Simulation summary

| compound | case | functional | VBM depth below vacuum [eV] | lab value |
|---|---|---|---|---|
| alpha-Bi2Te3 | 2D form, 1L nanosheet | DFT (LDA) | 5.60 | Bi2Te3 (R-3m): ionisation energy 5.3 eV (photoemission threshold) |